Computed values

compound & space group & case & theory & remark & E_vac − E_VBM [eV] & experimental value \\
\hline
BiSiTe3 (0001) surface & P-31m & 3 Te termination above Si, from the bulk band edges & HSE06 & - & 5.18 & - \\
Ta2O5 & C2 & (001) surface, ending in O over Ta, from the bulk band edges & HSE06 & - & 10.46 & - \\
elpasolite Rb2KBiF6 (100) surface & - & KBiF4 termination above F, from the bulk band edges & r2SCAN & - & 4.38 & - \\
TeO2 (-111) surface & P-1 & O termination above O and TeO2, from the bulk band edges & HSE06 & - & 6.43 & - \\
copper chromium zirconium sulfide (CuCrZrS4) & Imma & (001) face, 2 S termination above 2 Zr, from the bulk band edges & HSE06 & - & 5.84 & - \\
BaGe7P12 (11-20) surface & R-3 & a half-occupied layer of BaGe termination above P, from the bulk band edges & HSE06 & - & 4.80 & - \\
AsSe2 (001) surface & C2 & Se termination above AsSe, from the bulk band edges & r2SCAN+rVV10 & - & 5.19 & - \\
Tl6TeO6 (01-12) surface & R-3 & TlO termination above Tl, from the bulk band edges & r2SCAN & - & 4.84 & - \\
copper manganese chromium oxide (CuMnCrO4) & Imma & (110) face, a half-occupied layer of Cu termination above MnCrO2, from the bulk band edges & r2SCAN & - & 4.53 & - \\
CeTeCl (101) surface & Pnma & CeTe termination above Te, from the bulk band edges & r2SCAN+rVV10 & - & 4.93 & - \\
FeSn(PO4)2 & P21/m & (010) surface, ending in 2 O over FeSnP2O4, from the bulk band edges & HSE06 & - & 6.88 & - \\
cubic ZnSe (100) surface & - & a half-occupied layer of Zn termination above Se, from the bulk band edges & r2SCAN & - & 5.61 & ZnSe (F-43m): ionisation energy 6.82 eV (vacuum-cleaved surface) \\
MgZnSi2P4 & I-4 & (001) surface, ending in half a plane of P over MgSi, from the bulk band edges & r2SCAN & - & 5.88 & - \\
Sr2SiTe2S2 (10-4) surface & P21/m & Sr0.5Te0.5 (out of Sr2SiTe2S2) termination above a half-occupied layer of Sr2SiTe2S2, Sr1.5SiTe1.5S2 (out of Sr2SiTe2S2) and Sr2SiTe2S2, from the bulk band edges & HSE06 & - & 3.63 & - \\
BaZn2(BO3)2 (011) surface & P212121 & Zn termination above BO4, from the bulk band edges & r2SCAN & - & 6.24 & - \\
ordered Mg0.25Hg0.75Te (010) surface & Pmn21 & Hg2Te2 termination above MgHgTe2, from the bulk band edges & HSE06 & - & 5.58 & - \\
ordered MgTe0.75S0.25 (100) surface & Pmn21 & Mg2TeS termination above Mg, from the bulk band edges & HSE06 & - & 6.26 & - \\
Sb6O7(SO4)2 (010) surface & Ccc2 & O termination above Sb, from the bulk band edges & HSE06 & - & 7.28 & - \\
Ba3Y2Cu2PtO10 (001) surface & C2/m & a half-occupied layer of O termination above Cu, from the bulk band edges & HSE06 & - & 6.09 & - \\
lutetium copper oxide (LuCu2O4) & I41/a & (101) face, O termination above O and 3 Cu, from the bulk band edges & HSE06 & - & 8.40 & - \\
Al4B6O15 (11-20) surface & R3 & B termination above O, from the bulk band edges & r2SCAN & - & 8.92 & - \\
TmN & Fm-3m & (210) surface, ending in TmN over TmN, from the bulk band edges & r2SCAN & 4f levels left out & 3.50 & - \\
RhTaO4 & I41md & (110) surface, ending in 2 O over RhTa, from the bulk band edges & r2SCAN & - & 6.75 & - \\
Zr(C2O4)(OH)2 (10-1) surface & C2/c & O termination above H, from the bulk band edges & HSE06 & - & 8.16 & - \\
Ca2ZrSi4O12 (001) surface & P21/m & 2 O termination above 2 Zr, from the bulk band edges & HSE06 & - & 8.43 & - \\
barium titanium sulfide (Ba2TiS4) & Pnma & (100) face, Ba termination above 2 S, S, Ti and BaS, from the bulk band edges & HSE06 & - & 5.76 & - \\
MgCdZn2O4 & I-42m & (110) surface, ending in O over 2 Zn, from the bulk band edges & r2SCAN & - & 6.43 & - \\
beta-WO3 (110) surface & Pbcn & WO0.5 (out of WO) termination above 0.5 O (out of WO) and 2 O, from the bulk band edges & r2SCAN & - & 8.58 & - \\
Ba2Gd2O5 & P4mm & (100) surface, ending in Ba2O2 over Gd2O3, from the bulk band edges & r2SCAN & - & 3.56 & - \\
NiV4S8 & C2/m & (31-2) surface, ending in half a plane of S over S, S and 2 V, from the bulk band edges & r2SCAN & - & 5.71 & - \\
Cu3PSe2S2 (100) surface & Pmn21 & a half-occupied layer of Cu termination above S, from the bulk band edges & HSE06 & - & 6.19 & - \\
silver phosphide (AgP2) & P21/c & (001) face, P termination above Ag, from the bulk band edges & HSE06 & - & 4.99 & - \\